Calculated properties

At the r²SCAN+D3(BJ) level, trigonal C₆H₁₆ClN [P31c] (at a pressure of 1 GPa) shows a lowest Γ-point phonon frequency excluding acoustic modes (imaginary reported as negative) of 43.11 cm^-1. According to PET-MAD-S 1.6 (machine-learned potential), orthorhombic RhPS [Pmn2₁] has a lowest Γ-point phonon frequency excluding acoustic modes (imaginary reported as negative) of 152.6 cm^-1. At the rigid-ion Morse (force field) level, cubic Zn₆TiO₈ [Fm3̄m] shows a lowest Γ-point phonon frequency excluding acoustic modes (imaginary reported as negative) of 94.16 cm^-1. According to PBEsol, orthorhombic BaZnHgGa₂ [Imm2] has a lowest Γ-point phonon frequency excluding acoustic modes (imaginary reported as negative) of 56.08 cm^-1. According to MACE-MPA-0 (machine-learned potential), Ge4Sn2S3Se3 [Cm] (remark: doubtful: it relaxed to a cell whose proportions differ from the given one's by over 8%) has a lowest Γ-point phonon frequency excluding acoustic modes (imaginary reported as negative) of 49.90 cm^-1. At the MACE-MPA-0 (machine-learned potential) level, W3MoMn8 [P3m1] shows a lowest Γ-point phonon frequency excluding acoustic modes (imaginary reported as negative) of 59.98 cm^-1. At the PET-OMat-S (machine-learned potential) level, rhombohedral Ti₄MnSe₈ [R3̄m] shows a lowest Γ-point phonon frequency excluding acoustic modes (imaginary reported as negative) of 48.77 cm^-1. At the MACE-MPA-0 (machine-learned potential) level, KRuAlH6 [P312] shows a lowest Γ-point phonon frequency excluding acoustic modes (imaginary reported as negative) of 66.58 cm^-1.